Simulation summary

According to RPBE on r2SCAN geometries, iron interstitial migration in zirconium(IV) carbide in Fm-3m, cubic (remark: not checked against measurements) has a migration energy for three-dimensional diffusion of 0.90 eV and a highest saddle-point energy along the Fe diffusion path relative to bulk Fe of 6.18 eV.
According to PBEsol on r2SCAN geometries, vacancy-mediated niobium diffusion in rhenium in P6_3/mmc, hexagonal (substituting for Re, as a complex with a vacant Re site) (remark: not checked against measurements) has an in-plane migration barrier, (001) plane of 1.76 eV, an upper bound on the migration barrier for three-dimensional diffusion of 1.93 eV, an energy of the highest solute–vacancy exchange transition state above the lowest-energy solute–vacancy pair of 0.35 eV and an Eb(solute–vacancy), with Eb > 0 for attraction of 0.34 eV.
At the r2SCAN meta-GGA level, Mo migration by the interstitial mechanism in zinc-blende GaAs in F-43m (path: the lowest for long-range travel, charge +2) (remark: a change of spin could lower the barrier) shows an E_mig of 1.44 eV.
According to PBEsol on r2SCAN geometries, Na migration by the vacancy mechanism in MoN in Pnma (on Mo's site, paired with a vacancy of Mo, axes b < c < a) (remark: not checked against measurements; the perfect host can distort, which makes this less sure; a structure wasn't relaxed in its final electronic state; activation energies built on it missed their lab check) has a diffusion barrier along [010] of 2.94 eV, an upper-bound migration barrier for diffusion in the (100) plane of 3.27 eV, an upper bound on the migration barrier for three-dimensional diffusion of 3.64 eV and an energy of the highest solute–vacancy exchange transition state above the lowest-energy solute–vacancy pair of 1.27 eV.
According to PBEsol on r2SCAN geometries, vacancy-mediated iridium diffusion in tungsten monocarbide in P-6m2, hexagonal (substituting for C, as a complex with a vacant C site) (remark: not checked against measurements; activation energies built on it missed their lab check) has an in-plane migration barrier, (001) plane of 3.91 eV, an upper bound on the migration barrier for three-dimensional diffusion of 5.10 eV and an energy of the highest solute–vacancy exchange transition state above the lowest-energy solute–vacancy pair of 3.91 eV.
At the r2SCAN meta-GGA level, Ge migration by the interstitial mechanism in MoC in P-6m2 (remark: not checked against measurements) shows an in-plane migration barrier, (001) plane of 1.63 eV, an upper bound on the migration barrier for three-dimensional diffusion of 4.53 eV, a highest saddle-point energy along the Ge diffusion path relative to bulk Ge of 8.83 eV, an energy cost of the true interstitial over the most stable form, where it replaces a host atom on its site of 0.64 eV and a direct interstitial hopping barrier (no intermediate substitutional configuration) of 3.86 eV.
At the DFT (PBEsol) level, diffusion of the W vacancy along the (103)[010] symmetric tilt grain boundary in C11b WSi2 (remark: not checked against measurements) shows a diffusion barrier along [010] of 4.31 eV, a diffusion barrier along [-301] of 6.87 eV, a minimum migration barrier over directions, relative to the bulk value of -1.72 eV and a migration barrier in the easiest direction minus the bulk's, plus the segregation energy of -2.54 eV.
According to RPBE on r2SCAN geometries, Re migration by the vacancy mechanism in W2C in P-31m (on W's site, paired with a vacancy of W) (remark: not checked against measurements; activation energies built on it missed their lab check) has a diffusion barrier along [001] of 2.75 eV, an upper bound on the migration barrier for three-dimensional diffusion of 3.14 eV and an energy of the highest solute–vacancy exchange transition state above the lowest-energy solute–vacancy pair of 2.72 eV.